O interstitial in low-density amorphous InGaZnO<sub>4</sub> (5.53 g/cm³), at a site where it rests at charge 0 as a peroxide ion, with O bonded to Ga at 1.87 Å, Zn at 1.95 Å, and O bonded to Zn at 1.96 Å, Zn at 2.19 Å; HISS (remark: a learned potential made the glass; not checked against measurements, and a related check on crystals missed; a single hole may be bound too weakly; one site in one model); (-1/-2) CTL below the CBM: 1.18 eV; (-1/-2) CTL above the VBM: 2.38 eV
α-cristobalite SiO2(101) with 4.9 single silanols per nm², etch step (*O)3Si(CH3) + F(g) → (*O)3Si(CH2•) + HF(g) (F• taking H), 1.63 nm² cell; HSE06-D3(BJ)//r2SCAN+rVV10 (remark: this method missed its lab check on barriers; no saddle was found; semilocal DFT tends to lower or remove radicals' barriers); maximum energy climb along the path through desorption, from any state to a later one: 0.57 eV